{"compound": "reaction Al(C2H5)2(Cp)* → Al(C2H5)(Cp)* + C2H5* on Al-terminated Al3Ti(110)", "method": "harmonic transition-state theory on RPBE//rev-vdW-DF2", "remark": "the barrier may be far too high, as the path may not begin at the reactant's lowest pose; the saddle is mainly another motion than the bond's breaking", "lg(k_rev/s⁻¹) at 300 °C, site-normalised, unit coverages": 5.3, "log10 of the reaction probability per gas-surface collision at 300 °C": -11.7}